Q: What does DFT-r2SCAN give for a Zn atom (bonded to 4 O; 2.35 Å from the defect) at interstitial H (charge -1; as H on metal; nearest metals Zn at 1.7 Å, Zn at 1.8 Å, Zn at 2.3 Å, Zn at 2.4 Å and Zn at 2.7 Å) in gallium zinc oxide (amorphous, 1 Ga per 1 Zn) (remark: not checked against measurements; a learned potential made the glass; usually not the lowest form at this charge; includes a lasting rearrangement of the glass; without the cell's charged background, about 0.2 eV higher per unit of positive charge; with the core hole its sign may differ)?
A: The initial-state Zn 1s binding-energy shift (relative to its element's mean in the defect-free film) is 0.17 eV and the initial-state Zn 1s binding-energy shift (relative to the same atom without the defect) is 0.27 eV.

Task: estimate the r2SCAN+rVV10 result for the reaction SiH3(g) + H* → SiH4(g) (abstraction by a radical) at a surface Si atom on 2 × 1 H-covered (001) surface of cubic 3C-SiC (1.52 nm² cell) (remark: not checked against measurements).
Answer: adsorption energy before reaction (negative if bound) -0.25 eV, reaction energy (from the separated reactants to the separated products) -0.27 eV, reaction energy (from the separated reactants to the adsorbed products, before desorption) -0.39 eV and desorption energy of the gaseous product 0.12 eV

Q: What does ωB97M-V/C-PCM//B3LYP-D4 give for the aqueous reaction HF + H4F2N2Si2 (SMILES F[Si]1(F)N[SiH2]N1) → SiF3(NHSiH2NH2) (undissociated molecules at 1 mol/L in pure water, no explicit solvent) (remark: checked against only a few measurements)?
A: The Gibbs energy of reaction at 25 °C is -122.6 kJ/mol.

Task: estimate the r2SCAN+rVV10 result for an N atom (bonded to 2 C and Hf, and to Ga of the surface) of intact adsorbed HfCp(NMe2)3 on bare GaAs(110) (coverage 0.74 per nm²).
Answer: shortest bond length N-C 1.47 Å, longest bond length N-C 1.48 Å, bond length N-Hf 2.30 Å, bond length N-Ga (to the surface) 2.05 Å and height above the adsorbate-free surface's top heavy atom 1.7 Å

Task: estimate the DFT-r2SCAN result for a Zn atom (bonded to 5 O; to 4 O without the defect; 2.56 Å from the defect) at interstitial H (charge -1; as a hydroxyl; nearest metals Zn at 2.3 Å, Zn at 2.4 Å, Zn at 2.5 Å, Zn at 2.6 Å and In at 2.8 Å) in amorphous phase of In-Ga-Zn-O with 2:1:3 cation stoichiometry (remark: not checked against measurements; a learned potential made the glass; metals trap two of the electrons, and in HSE06 such forms are almost never as stable as charge +1; includes a lasting rearrangement of the glass; without the cell's charged background, about 0.2 eV higher per unit of positive charge; with the core hole its sign may differ).
Answer: initial-state Zn 1s binding-energy shift (relative to its element's mean in the defect-free film) 0.08 eV and initial-state Zn 1s binding-energy shift (relative to the same atom without the defect) -0.19 eV

Task: estimate the r2SCAN + T-matrix and Boltzmann transport result for a Fe_{i} center in cubic diamond (carbon) (charge +2, no free-carrier scattering) (remark: this method missed its lab check on dopants that give free carriers).
Answer: lattice thermal conductivity at 300 K (1e17 defects/cm³) 2300 W/(m K), lattice thermal conductivity at 300 K (1e18 defects/cm³) 2040 W/(m K), lattice thermal conductivity at 300 K (1e19 defects/cm³) 1140 W/(m K) and lattice thermal conductivity at 300 K (1e20 defects/cm³) 343 W/(m K)

Task: estimate the rev-vdW-DF2 result for the band of the symmetric C-H stretch of CH3 bonded to N (8 modes per cell) at the reacting site after the step Hf(NMe2)4 → Hf(NMe2)3* + NMe2* on bare GaN(10-10) surface (1.0 nm² cell) (remark: not checked against measurements; the product may have lower forms).
Answer: infrared intensity (per cell, field normal to the surface) 130 km/mol

Task: estimate the rev-vdW-DF2 on r2SCAN+rVV10 geometries result for one N2 molecule in As2Se3 (amorphous) (remark: not checked against measurements; a learned potential made the glass).
Answer: solution energy at the lowest site (from the free gas, negative if bound, median over 5 cells) -0.10 eV

Q: What does r2SCAN-D4/SMD//B3LYP-D4 give for the aqueous cleavage of the Si-H bond of Si(OSiH3)2(SiH3)-H (a cluster model of silicon's native oxide) by HF with H3O⁺ (3 further explicit waters, etchant at 1 mol/L, its parts already together, associative path) (remark: this method missed its lab check)?
A: The Gibbs energy of the reactant complex relative to the separated reactants (25 °C) is 39.3 kJ/mol, the Gibbs energy of the first transition state relative to the separated reactants (Si-F forms and 2 H transfers, 25 °C) is 67.4 kJ/mol, the Gibbs energy of the intermediate relative to the separated reactants (adduct, 25 °C) is 63.3 kJ/mol, the Gibbs energy of the second transition state relative to the separated reactants (Si-H breaks and H transfer, 25 °C) is 67.2 kJ/mol and the Gibbs energy of the product complex relative to the separated reactants (25 °C) is -77.8 kJ/mol.

Q: What does r2SCAN+rVV10 on rev-vdW-DF2 geometries give for an ordered monolayer of the amine C10H6F17N (R-NH2 → RNH2*, R = 1H,1H,2H,2H-perfluorodecyl) on bare AlN(10-10) (remark: not checked against measurements; a small difference, which magnifies errors; at one density or more, protons moved, so the layer isn't quite the equation's product)?
A: The reaction energy per added molecule (on going from 2.16 to 2.59 per nm², negative if favourable) is -3.3 eV and the reaction energy per added molecule (on going from 2.59 to 3.24 per nm², negative if favourable) is -3.2 eV.

Q: What does HSE06 band edges on the r2SCAN+rVV10 line-up give for the short-circuited W(110)/Pca2_1-Hf0.5Zr0.5O2(001)/W(110) heterostructure (8 cation planes thick, ordered alloy, bcc W strained to fit the film, single domain, polarization counted from cubic fluorite, with Ga in place of all the outermost cations and 1/2 O removed for each outermost cation at its top interface, polarized away from the top interface) (remark: this method missed its lab check; an interface reacted)?
A: The electron barrier (interface that the polarization points away from) is 3.33 eV, the electron barrier (interface that the polarization points toward) is 2.46 eV, the hole barrier (interface that the polarization points away from) is 2.44 eV and the hole barrier (interface that the polarization points toward) is 3.31 eV.

Q: What does DFT-r2SCAN give for an Au_{Zr} center in monoclinic zirconium(IV) oxide (charge +1, atom: Au with 6 O at 1.97 to 2.10 Å, part of the defect)?
A: The Bader charge of Au (ground state) is 1.63 e.

Q: What does DFT-HSE06 give for interstitial Cl in a non-crystalline In-Ga-Zn mixed oxide (In:Ga:Zn = 2:1:1 by moles of metal) (at a site where it rests at charge -1 as a chloride ion, with Cl bonded to Zn at 2.42 Å, In at 2.55 Å, Zn at 2.69 Å, Fermi level at the conduction band minimum, against ½Cl2) (remark: a learned potential made the glass; not checked against measurements; one site in one model)?
A: The formation energy (charge -1) is -0.93 eV.

Task: estimate the r2SCAN with HSE06 band edges result for a Pd_{i} center in yttrium aluminum garnet (Y3Al5O12) (remark: a lower state may be missing).
Answer: zero phonon line (hole capture at charge 0) 3.37 eV, relaxation energy (hole capture at charge 0) 1.25 eV, mean phonon energy (hole capture at charge 0) 61 meV, classical barrier to nonradiative capture (hole capture at charge 0) 0.89 eV and emission width at 300 K (hole capture at charge 0) 0.72 eV

Task: estimate the RPBE on rescaled r2SCAN geometries result for a free-standing 1.18 nm thick (100) film of Mo3Al (Pm-3n) (9 atomic layers, both faces Al/Mo-terminated).
Answer: density of states at the Fermi level 0.779 states/(eV atom)

Q: What does binary-encounter-Bethe (BEB) theory on G0W0 levels//ωB97X-D3(BJ) give for gaseous InClBr (name: bromochloroindium) (remark: not checked against measurements)?
A: The electron energy at the peak of the ionization cross section is 66 eV.